Computed values

Formula  Symmetry  Method  Result
RbSbP$_{2}$S$_{6}$  No. 4  r²SCAN+rVV10  maximum electromechanical coupling coefficient k_t² 4.7 %; largest d$_{33}$ over all crystal orientations 20.2 pC/N; piezoelectric coefficient e$_{33}$ along the direction of its maximum 0.84 C/m²; largest thin-film transverse piezoelectric coefficient e31,f 0.58 C/m²; highest longitudinal piezoelectric g constant 87.7 mV m/N; maximum energy harvesting figure of merit e$_{31}$,f²/ε 2.0 GPa
CsBi(SO4)2  P-3  r²SCAN  electronic dielectric constant 2.83
Li$_{2}$CoRhS$_{4}$  No. 164  r²SCAN  atomic volume 15 Å³/atom
RbVB$_{2}$O$_{6}$  No. 31  r²SCAN, for one domain at 0 K  absolute value of the piezoelectric charge constant d$_{33}$ along the c axis 1.8 pC/N